DFT results

Crystal, Space group, System, Theory, Remark, Result
MgBi2O6, P4_2/mnm, "P(Bi) defect, 1 out of 8", DFT-HSE06, doubtful: it includes the strain energy of another functional's geometry, substitution energy -2.77 eV
LuSb5TeO12, P1, -, SOGGA11, doubtful, hole mass (harmonic mean over directions) 4.039 m_e
SrAs, P-6m2, "He(i) (q = 0) defect, supercell size: 32 atoms, chemical potential limit: As-rich", PET-MAD-S 1.6 (machine-learned potential), -, defect formation energy 0.47 eV
Hg3PbTe4, Pm-3m, -, DFT-PBEsol, -, bulk modulus 53 GPa
ordered In0.2Ga0.8P0.2Sb0.8(11-20), R3m, film thickness 8.6 Å, r²SCAN+SOC, doubtful: it includes the strain energy of another functional's geometry, surface energy 0.45 J/m²
Ta4WC5(100), C2/m, film thickness 18.0 Å, DFT-r2SCAN, -, mean distance to the nearest neighbour 2.140 Å; distance between the film's outermost nuclei 16.90 Å; shortest distance between two atoms 2.012 Å
Pb2CdSnSe4, R3m, -, SG4, doubtful: the gap is so narrow that the bands may be inverted, mean electron mass 0.12 electron masses
HgMnO3, R-3, "Hg(Mn) (q = 0) defect, 40 atoms/cell", DFT-HSE06, doubtful, calculated widest gap near the Fermi level 1.154 eV